ZnAl2TeSe3 [P1] by DFT-r2SCAN -> index of refraction (polarization at polar angle 65° from z, azimuth 41° from x) 2.465, index of refraction (polarization at polar angle 67° from z, azimuth −61° from x) 2.479, index of refraction (polarization at polar angle 35° from z, azimuth 172° from x) 2.488
triclinic MgGaAlTeSe3 [P1] by r²SCAN and r²SCAN+rVV10 (remark: signs depend on the cell's orientation) -> electro-optic tensor element r31 0.69 pm/V, electro-optic tensor element r32 -0.66 pm/V, electro-optic tensor element r43 -0.61 pm/V, electro-optic tensor element r42 0.44 pm/V, electro-optic tensor element r33 0.41 pm/V, electro-optic tensor element r13 -0.40 pm/V
Sn2Te5 [C2/m] by r²SCAN+rVV10 -> formation energy from the elements -0.09 eV/atom
monoclinic Cu2Al2TeS3 [C2], at T = 300 K by DFT-r2SCAN -> κph ∥ a 6.3 W/(m·K), phonon thermal conductivity along b 5.0 W/(m·K), κL along c 5.9 W/(m·K)
tetragonal MgZnSi2P4 [I-4], mobile holes (h⁺) by r²SCAN + spin-orbit coupling -> Seebeck coefficient at 900 K and a carrier concentration of 1e+18 cm⁻³ 740 μV K⁻¹, Seebeck coefficient at 900 K and a carrier concentration of 1e+19 cm⁻³ 542 μV K⁻¹, Seebeck coefficient at 900 K and a carrier concentration of 1e+20 cm⁻³ 348 μV K⁻¹, Seebeck coefficient at 900 K and a carrier concentration of 1e+21 cm⁻³ 174 μV K⁻¹
orthorhombic YMgInS4 [Imma] by DFT-r2SCAN -> frequency of the strongest IR mode 220 cm^-1, integrated molar absorption coefficient of the strongest IR band 862 km/mol, combined IR intensity of all vibrational modes 3659 km/mol, highest infrared-active longitudinal optical mode frequency 380 cm^-1
orthorhombic SrAg2GeS4 [I222] by r²SCAN + spin-orbit coupling (remark: The undoped crystal's own electrons and holes change the coefficient by 10 μV/K or more up to 10¹⁸ per cm³ at 900 K, and the second set's often at heavier doping and lower temperature too. Those values hang on the gap, and on giving electrons and holes the same relaxation time. r2SCAN usually makes a gap too narrow. HSE06 gives these bands a gap of 1.41 eV) -> 600 K intrinsic carrier concentration 5.1e+15 cm^-3, 900 K intrinsic carrier concentration 1.6e+17 cm^-3
orthorhombic ZnBeSe2 [Pmn2_1], electron carriers by HSE06 + spin-orbit coupling -> Seebeck coefficient at 900 K and a carrier concentration of 1e+18 cm⁻³ -641 μV K⁻¹, Seebeck coefficient at 900 K and a carrier concentration of 1e+19 cm⁻³ -449 μV K⁻¹, Seebeck coefficient at 900 K and a carrier concentration of 1e+20 cm⁻³ -286 μV K⁻¹, Seebeck coefficient at 900 K and a carrier concentration of 1e+21 cm⁻³ -145 μV K⁻¹
MgB2C2 [Pnnm], at 300 K by DFT-r2SCAN -> phonon thermal conductivity in the a direction inside one 100 nm grain 35 W/(m·K), κL ∥ b (within one 100 nm grain) 7.3 W/(m·K), lattice thermal conductivity along the c axis within a single 100 nm grain 55 W/(m·K)
hexagonal TmPt2Sn [P6_3/mmc] by DFT-r2SCAN -> phonon energy at 50% accumulation of the 77 K electrical resistivity 11 meV
orthorhombic Sr3Ga2P4 [Pnnm] by r²SCAN + spin-orbit coupling (remark: The undoped crystal's own electrons and holes change the coefficient by 10 μV/K or more up to 10¹⁹ per cm³ at 900 K, and the second set's often at heavier doping and lower temperature too. Those values hang on the gap, and on giving electrons and holes the same relaxation time. r2SCAN usually makes a gap too narrow. HSE06 gives these bands a gap of 1.20 eV) -> 600 K intrinsic carrier concentration 2.9e+16 cm^-3, 900 K intrinsic carrier concentration 7.5e+17 cm^-3
Na3ScCl6 [P21/c] by DFT-r2SCAN -> mean force-constant self-term for Na 28 N/m, mean force-constant self-term for Sc 166 N/m, mean force-constant self-term for Cl 60 N/m
SrAcAl3O7 [Cmm2] by DFT-r2SCAN (remark: without LO-TO splitting) -> maximum zone-center phonon frequency (no LO-TO splitting) 923 cm^-1
orthorhombic Ba3CrO6 [Cmc2_1] by DFT-r2SCAN -> calculated minimum vertical gap between the valence and conduction bands 0.95 eV
GdCrO3 [Pnma] by r²SCAN+U -> u_rms(O) along a at 298 K 0.072 angstrom, square root of the b-axis mean-square displacement of O at 298 K 0.072 angstrom, square root of the c-axis mean-square displacement (MSD) of O at 298 K 0.071 angstrom
SrGaSn [P63/mmc] by DFT-r2SCAN -> maximum phonon energy 25 meV